Calculated properties

| Formula | Symmetry | System | Theory | Remark | Formation energy E_f [eV] |
|---|---|---|---|---|---|
| Co1 Hf1 In1 Pt1 | R3m | neutral hafnium-on-cobalt antisite defect, 32-atom supercell, elemental reference states | PET-OMat-S (machine-learned potential) | - | 1.4 |
| Han purple (BaCuSi2O6) | I4/mmm | neutral hydrogen interstitial, 40-atom supercell, elemental reference states | PET-OMat-S+D3(BJ) (machine-learned potential) | - | 1.7 |
| Hf2Zr2NbS10 | P-3m1 | neutral S-on-Hf antisite, 45-atom cell, from the pure elements | PET-MAD-S 1.6 (machine-learned potential) | doubtful: it includes the strain energy of another functional's geometry | 7.3 |
| Ga6 Sr1 | P4/mmm | neutral gallium-site vacancy (3-fold site), 28-atom cell, Ga-rich growth conditions | PET-OMat-S (machine-learned potential) | - | 0.9 |
| In3 O2 Sr7 | P2/m | neutral indium-site vacancy (next to 12 Sr), 24-atom supercell, elemental reference states | optB86b-vdW | doubtful: it includes the strain energy of another functional's geometry | 2.5 |
| Al3 Mg1 Sr1 | I-4m2 | neutral aluminum-site vacancy (4-fold site), 45-atom supercell, elemental reference states | r²SCAN-L | doubtful: it includes the strain energy of another functional's geometry | 2.0 |
| F6 Na2 Zr1 | P-31m | neutral oxygen interstitial, 27-atom supercell, elemental reference states | HSE06 | doubtful: it includes the strain energy of another functional's geometry | 3.0 |
| Ni2 Se4 Zn1 | I41/amd | neutral zinc-on-nickel antisite defect, 28-atom supercell, elemental reference states | PBEsol | - | 0.0 |
| SnSi5C6 | P-4m2 | neutral C vacancy (site 2 of 3), 48-atom cell, from the pure elements | PBEsol | - | 3.9 |
| B6P3AsSb2 | Cm | neutral As interstitial, 36-atom cell, from the pure elements | HSE06 | doubtful: it includes the strain energy of another functional's geometry | 6.4 |
| C1 N5 Nb5 W1 | Cm | neutral nitrogen-site vacancy (site 3 of 5), 36-atom supercell, elemental reference states | HSE06 | doubtful: it includes the strain energy of another functional's geometry | 3.0 |
| ordered In0.375Ga0.25Al0.375N | Cmm2 | neutral hydrogen interstitial, 32-atom supercell, elemental reference states | MACE-MPA-0 (machine-learned potential) | - | 0.7 |
| Mg2 Pb5 S5 Se2 | Cm | neutral selenium-on-lead antisite defect (site 5 of 5), 42-atom supercell, elemental reference states | OFR2 | doubtful: it includes the strain energy of another functional's geometry | 2.3 |
| As5 Ga5 In2 P2 | Imm2 | neutral phosphorus-on-arsenic antisite defect (site 4 of 5), 28-atom supercell, elemental reference states | r2SCAN | - | -0.1 |
| Mo4 Ta1 W5 | P4/mmm | neutral tungsten-site vacancy (site 2 of 3), 40-atom supercell, elemental reference states | r2SCAN | - | 3.6 |
| MgLaSn | P63/mmc | neutral Sn-on-Mg antisite, 36-atom cell, from the pure elements | PBEsol | - | -0.1 |
| WMo3N2 | P-4m2 | neutral W vacancy, 24-atom cell, from the pure elements | r²SCAN+SOC | doubtful: it includes the strain energy of another functional's geometry | 0.7 |
| Pt1 Se6 Ta2 | - | neutral platinum-on-selenium antisite defect (site 2 of 3) in a sheet, 27-atom supercell, elemental reference states | PET-OMat-S (machine-learned potential) | - | 1.9 |
| Co3 Si2 Zr1 | P6/mmm | neutral carbon interstitial, 36-atom supercell, elemental reference states | r2SCAN | - | 1.5 |
| Br6 Ca1 Rb4 | R-3c | neutral calcium-site vacancy, 44-atom supercell, elemental reference states | LDA | doubtful: it includes the strain energy of another functional's geometry | 8.9 |
| S7 Se1 Ta1 W3 | Pm | neutral sulfur-site vacancy (site 6 of 7), 24-atom supercell, elemental reference states | rev-vdW-DF2 | doubtful: it includes the strain energy of another functional's geometry | 3.6 |
| Cd1 Pb2 Se4 Sn1 | R-3m | neutral lead-on-tin antisite defect, 32-atom supercell, elemental reference states | HSE06 | - | -0.4 |
| Cs2GeI4 | I4/mmm | neutral I vacancy (next to 1 Ge), 35-atom cell, from the pure elements | r2SCAN | doubtful | 2.3 |
| Al3 Co6 Ni2 Rh1 | Fmmm | neutral nitrogen interstitial, 36-atom supercell, elemental reference states | PBEsol | doubtful: it relaxed to a cell whose proportions differ from the given one's by over 8% | -0.5 |
| Au1 Cu2 Mg1 | P4/mmm | neutral gold-site vacancy, 32-atom supercell, elemental reference states | HSE06 | doubtful: it includes the strain energy of another functional's geometry | 1.3 |
| Ag2 S5 Sr2 Zr1 | C2/m | neutral silver-site vacancy, 30-atom supercell, elemental reference states | r2SCAN | - | 0.9 |
| ordered Sc0.5In0.25Ga0.25N | R3m | neutral gallium-site vacancy, 32-atom supercell, elemental reference states | HSE06 | doubtful: it includes the strain energy of another functional's geometry | 6.4 |
| In1 Pd1 Pt1 Zr1 | F-43m | neutral platinum-on-indium antisite defect, 32-atom supercell, elemental reference states | PBEsol | - | 0.1 |
| C2 La1 Rh1 | P41 | neutral lanthanum-site vacancy, 32-atom supercell, elemental reference states | PET-MAD-S 1.6 (machine-learned potential) | - | 4.5 |
| ordered In0.875Ga0.125Te0.25Se0.75 | Pm | neutral selenium-site vacancy (site 1 of 6), 32-atom supercell, elemental reference states | HSE06+D3(BJ) | doubtful: it includes the strain energy of another functional's geometry | 3.1 |
| ordered TiTa0.5Nb0.5C2 | Pmmm | neutral tantalum-on-titanium antisite defect, 32-atom supercell, elemental reference states | PET-OMAD-S (machine-learned potential) | - | 0.5 |
| Cd7ZnS8 | Imm2 | neutral Cd vacancy (site 4 of 4), 32-atom cell, from the pure elements | MACE-MPA-0 (machine-learned potential) | - | 2.2 |